DFT results

gas-phase reaction CH3Br → CH3 + Br by PBE0-D3(BJ) -> BDE_298 289.2 kJ mol⁻¹, reaction entropy change at 298 K, 1 bar 124 J/(mol K)
Ge (Fd-3m) with Bi on 0.781% of the Ge sites (3.4×10²⁰ cm⁻³), periodic array of neutral dopants, at the undoped r2SCAN lattice, no spin-orbit coupling, conduction band edge taken at L by HSE06 on r2SCAN geometries (remark: this method missed its lab check) -> shift of the absorption onset to higher energy on filling the rigid bands of the undoped host with as many electrons 0.358 eV, electron effective mass from the plasma frequency (undoped host, rigid bands, same n) 0.146 m0, unscreened plasma energy Ep for an equal density of conduction electrons in the frozen band structure of the undoped crystal 1.80 eV
a-Al₂O₃ (7.2 F/nm²), Zr atom (bonded to 4 Cl, and to F and O of the surface) of intact adsorbed ZrCl4, at a coverage of 0.90/nm² by r2SCAN ΔSCF on r2SCAN+rVV10 geometries (remark: not checked against measurements; one small patch, and a learned potential made the glass; the surface is metastable, as it has a lower form; a bond of the surface opens; less sure for a transition metal in a compound) -> Zr 3d5/2 BE shift from Zr with 4 bonded Cl neighbors in ZrCl₄ vapor -0.52 eV, Zr 3d5/2 CLS in the initial-state approximation, relative to Zr bonded to 4 Cl in an isolated ZrCl₄ molecule 0.32 eV, final-state term of ΔBE(Zr 3d5/2) vs. gas-phase ZrCl₄ (reference Zr bonded to 4 Cl) -0.84 eV
HF adsorbed on hydroxylated MgO(111), with 13.1 bridging OH per nm², undissociated, 1.09 molecules/nm² by HSE06-D3//r2SCAN+rVV10 (remark: not checked against measurements; at best metastable, as a reacted form is lower in r2SCAN+rVV10) -> electronic adsorption energy ΔE_ads, exothermic negative -0.84 eV
ZnInGaO₄ in #160, Ga-site vanadium, ordered cell, defect charge +2, defect density 1e20 cm⁻³, scattering by free carriers not included by r2SCAN + T-matrix and Boltzmann transport (remark: this method missed its lab check on dopants that give free carriers; the real, disordered material conducts heat much less well) -> mode-averaged phonon scattering rate at 0.5 THz due solely to defect-induced mass disorder 0.00041 ns⁻¹, mode-averaged phonon scattering rate at 1 THz due solely to defect-induced mass disorder 0.0063 ns⁻¹, mode-averaged phonon scattering rate at 1.5 THz due solely to defect-induced mass disorder 0.033 ns⁻¹, mode-averaged phonon scattering rate at 2 THz due solely to defect-induced mass disorder 0.098 ns⁻¹, mode-averaged phonon scattering rate at 3 THz due solely to defect-induced mass disorder 0.19 ns⁻¹, mode-averaged phonon scattering rate at 4 THz due solely to defect-induced mass disorder 0.91 ns⁻¹
C₆H₆/Ir(111) by r2SCAN+rVV10//rev-vdW-DF2 (remark: the same calculation in rev-vdW-DF2 missed its lab check on binding energies) -> free energy of adsorption with harmonic vibrational contributions at 200 °C and 10 Pa -1.38 eV, free energy of adsorption with harmonic vibrational contributions at 300 °C and 10 Pa -1.10 eV, free energy of adsorption with harmonic vibrational contributions at 400 °C and 10 Pa -0.82 eV
diamond cubic Si in Fd-3m, B on Si's site next to interstitial Co, charge 0, spin 1, about C3v symmetry, nucleus: Co with 1 B at 2.17 Å and 9 Si at 2.44 to 2.79 Å, part of the defect and with the most spin by HSE06 -> atomic spin population (Voronoi partitioning) 1.791 electrons, l = 0 projected spin population in the atom's PAW sphere 0.008 electrons, PAW-sphere p spin population of the atom 0.010 electrons, Nd↑ − Nd↓ in the atom's PAW sphere 1.779 electrons
gas-phase insertion Co(tmeda)Cl2 + SiH2 → Co(SiH2Cl)(tmeda)Cl, tmeda: tetramethylethylenediamine by ωB97X-D3(BJ) -> Co–Cl interatomic distance for the bond that reacts in the first reactant 2.21 Å, Mayer bond order (MBO) of the reactive Co–Cl bond in the first reactant 0.85, Hirshfeld charge of Co in the first reactant 0.26 e
CH₂NH/Ru(0001) by RPBE//rev-vdW-DF2 (remark: the same calculation in rev-vdW-DF2 missed its lab check on binding energies) -> free energy of adsorption with harmonic vibrational contributions at 200 °C and 10 Pa 0.28 eV, free energy of adsorption with harmonic vibrational contributions at 300 °C and 10 Pa 0.55 eV, free energy of adsorption with harmonic vibrational contributions at 400 °C and 10 Pa 0.81 eV
bare Ru(0001) vs. methylated a-SiO₂ as a SiOCH model (2.8 nm⁻² Si-CH₃, 1.4 nm⁻² OH), initial uptake of RuO4 after the inhibitor butyl(dimethylamino)dimethylsilane (100 Pa; a layer with a one-molecule gap in each cell wherever it stays, which leaves SiOCH with none), precursor partial pressure 10 Pa by transition-state theory on rev-vdW-DF2//r2SCAN+rVV10 (no better than guessing on published processes) (remark: this method missed its lab check on sticking probabilities; first steps on ideal surfaces, not a film's selectivity; one patch of a glass that a learned potential made; the slab may have a lower form; this approach missed its lab check on selectivity; uptake on Ru(0001) may be too high; uptake on SiOCH may be too low) -> log10 of the uptake selectivity for Ru(0001) over SiOCH (ratio of rates) at 150 °C 13.8, log10 of the uptake selectivity for Ru(0001) over SiOCH (ratio of rates) at 250 °C 11.9, log10 of the uptake selectivity for Ru(0001) over SiOCH (ratio of rates) at 350 °C 10.6
amorphous In-Ga-Zn oxide (In:Ga:Zn = 2:1:2), O atom (bonded to 1 In, 1 Ga and 1 Zn; 3.04 Å from the defect) at an O vacancy holding one H (charge +1; as H on metal; the missing O was bonded to 2 In, 1 Ga and 1 Zn; nearest metals Zn at 1.9 Å, In at 2.2 Å, Ga at 2.4 Å, In at 2.6 Å and Zn at 3.1 Å) by r2SCAN (remark: such values missed their lab check; a learned potential made the glass; the sign means little, as η is near 1) -> electric quadrupole coupling constant C_Q of the O-17 nucleus 4.16 MHz, asymmetry parameter η of the electric field gradient tensor 0.91
gaseous HSO2, name: hydridodioxosulfur by CCSD(T)//ωB97X-D3(BJ) (remark: not checked against measurements) -> VIE 10.43 eV, adiabatic IE with rearrangement upon ionization 7.86 eV, electron affinity at the fixed neutral geometry 2.01 eV, VDE of the anion 2.88 eV
zinc-blende AlP in F-43m, Mo on Al's site, charge +1, 2 unpaired electrons, no free-carrier scattering, 1e20 defects/cm³ by PBEsol (partly with r2SCAN force constants) + T-matrix and Boltzmann transport (remark: the same calculation in r2SCAN missed its lab check on dopants that give free carriers; the defect's scattering is probably a little low; leaves out scattering by the defect's spin or reorientation) -> thermal conductivity (lattice part, 200 K) 56.7 W/(m·K), thermal conductivity (lattice part, 400 K) 31.1 W/(m·K), thermal conductivity (lattice part, 600 K) 21.8 W/(m·K)
monoclinic HfO2 in P21/c, Au on Hf's site, net spin 1 μB at charge -2 and 0 μB at charge -3 by DD-r2SCAN (remark: it has rearranged away from the named sites) -> generalized coordinate change ΔQ, charge states -2/-3 13.47 amu^½ Å, maximum atomic displacement between charge states -2 and -3 0.89 Å
MoF₆(g) + 3/2 N₂H₄(g) → Mo(s) + 3/2 N₂(g) + 6 HF(g) by CCSD(T) with measured sublimation enthalpies -> heat of reaction at 298 K (ΔH) -2.55 eV
the gas-phase reaction GaH2(NEt2) → GaH + HNEt2 by transition-state theory on ωB97M(2)//PBE0-D3(BJ) (remark: not checked against measurements) -> log10 k∞ (s⁻¹) at 200 °C -14.3, log10 k∞ (s⁻¹) at 300 °C -9.4, log10 k∞ (s⁻¹) at 400 °C -6.0